Calculated properties

An O atom (in CH3O3S; bonded to S; one of 2 alike) of reacted MeSO3H (split into CH3O3S (on Cu) and H (on O)) on bare Cu2O(111) (coverage 0.81 per nm²) was studied in HSE06 ΔSCF on r2SCAN+rVV10 geometries (remark: not checked against measurements; another termination may be more stable; the surface is metastable, as it has a lower form; includes a rearrangement of the slab; other products may be lower), where its O 1s binding energy shift relative to O bonded to S in gas-phase methanesulfonic acid equals -1.81 eV.